First-principles data

| Compound | Functional | Hirshfeld charge on the In in the first product [e] | C-Cl distance (new bond in the second product) [Å] | C-Cl Mayer bond order (new bond in the second product) | Hirshfeld charge on the C in the second product [e] |
|---|---|---|---|---|---|
| InCl3 + CH3 → InCl2 + CH3Cl (abstraction, gas phase) | ωB97X-D3(BJ) | 0.52 | 1.77 | 0.97 | -0.08 |